* Bi7Sm3 (Immm), (001) surface: r²SCAN+rVV10 work function 4.24 eV